Computed values

N in place of one Si atom 0.4 Å below the Si-terminated ZrSi2(021) surface, axes c < a < b, N relaxes off the site by BEEF-vdW on rescaled rev-vdW-DF2 geometries (remark: the same calculation in rev-vdW-DF2 missed its lab check on pure metals) => substitution energy (N taken from gaseous NH3 minus 3/2 H2, Si returned to solid Si) 0.53 eV, segregation energy (from the like site 5.3 Å deep, negative if this site is favored) -2.50 eV